Computed values

monoclinic HfO2 in P21/c, vanadium (V, which isn't a vacancy) on Hf's site, charge 0, spin 1/2, about C1 symmetry, nucleus: V with 7 O at 1.84 to 2.34 Å, part of the defect and with the most spin by DFT-HSE06 (remark: transition-metal guests' couplings missed their lab check; the orbital term is left out, and may be large) -> isotropic ⁵¹V hyperfine coupling a -130 MHz, axial ⁵¹V hyperfine coupling b (A∥ = a + 2b) 99.4 MHz
zircon-type hafnium(IV) silicate, hafnium-site vanadium, charge 0, spin 1/2, about D2d symmetry, nucleus: V with 8 O at 2.05 to 2.17 Å, part of the defect and with the most spin by DD-PBE0 on HSE06 geometries (remark: transition-metal guests' couplings missed their lab check; the orbital term is left out, and may be large) -> isotropic ⁵¹V hyperfine coupling a -152 MHz, axial ⁵¹V hyperfine coupling b (A∥ = a + 2b) -112 MHz
bixbyite diindium trioxide, indium-site vanadium, charge 0, spin 1, on the In site with 6 O at a mean 2.19 Å, about C2 symmetry, nucleus: V with 6 O at 2.02 to 2.15 Å, part of the defect and with the most spin by DFT-HSE06 (remark: transition-metal guests' couplings missed their lab check; the orbital term is left out, and may be large) -> isotropic ⁵¹V hyperfine coupling a -130 MHz, axial ⁵¹V hyperfine coupling b (A∥ = a + 2b) 19.9 MHz
4H-carborundum, silicon-site vanadium adjacent to hydrogen in an interstitial position, 4H polytype, charge 0, spin 1, on the quasi-cubic site of Si, about Cs symmetry, nucleus: V with 1 H at 1.74 Å and 5 C at 1.97 to 2.54 Å, part of the defect and with the most spin by DFT-HSE06 (remark: transition-metal guests' couplings missed their lab check; the orbital term is left out, and may be large) -> isotropic ⁵¹V hyperfine coupling a -102 MHz, axial ⁵¹V hyperfine coupling b (A∥ = a + 2b) 41.9 MHz